We ran PBEsol+DMFT at 600 K, paramagnetic on monoclinic CoB2O4 [C2/c] (double counting: following, kelvin: 600) and found that its gap of the paramagnet by DMFT is 5.7 eV, its paramagnet's largest lasting local moment along one axis by DMFT is 2.9 μB and its largest instantaneous local moment along one axis by DMFT is 2.91 μB.
We ran PBEsol+DMFT at 600 K, paramagnetic on tetragonal Fe3O4 [I41/amd] (double counting: following, kelvin: 600) and found that its gap of the paramagnet by DMFT is 3.8 eV, its paramagnet's largest lasting local moment along one axis by DMFT is 4.8 μB and its largest instantaneous local moment along one axis by DMFT is 4.77 μB.
We ran PBEsol+DMFT at 600 K, paramagnetic on orthorhombic V2TaFeO8 [Immm] (double counting: following, kelvin: 600) and found that its gap of the paramagnet by DMFT is 0.0 eV, its paramagnet's largest lasting local moment along one axis by DMFT is 4.6 μB and its largest instantaneous local moment along one axis by DMFT is 4.69 μB.
We ran PBEsol+DMFT at 600 K, paramagnetic on monoclinic CrLi2O3 [C2/c] (double counting: following, kelvin: 600) and found that its gap of the paramagnet by DMFT is 1.0 eV, its paramagnet's largest lasting local moment along one axis by DMFT is 1.9 μB and its largest instantaneous local moment along one axis by DMFT is 2.31 μB.